First-principles data

According to DFT-HSE06, tetragonal MgSe [P4_2/mnm, No. 136] (strained +2.25% in shear between [001] and [110]) has a calculated band gap of 3.6 eV. In experiments on unstrained MgSe (zincblende, F-43m), the band gap is 4.0 eV. At the HISS level, tetragonal LaRu2SiAs [I4mm, No. 107] (biaxially strained by -0.5% in the (001) plane) shows a calculated band gap of 0.0 eV. According to DFT-HSE06, hexagonal Zr3Sn [P6_3/mmc, No. 194] has a calculated band gap of 0.0 eV. In experiments on Zr3Sn (A15, Pm-3n), the band gap is 0 eV (a metal, no gap). At the DFT-PBEsol level, cubic Rb2CaZnF6 [Fm-3m, No. 225] shows a calculated band gap of 5.5 eV.